Computed values

[PBEsol energies in the five-frequency model] tin in copper at −0.3 GPa and 390 °C (remark: positive pressure is hydrostatic tension): activation energy of the solute's diffusion = 1.81 eV
[PBEsol energies in the five-frequency model] antimony in silver at −1.5 GPa and 400 °C (remark: positive pressure is hydrostatic tension): activation energy of the solute's diffusion = 1.71 eV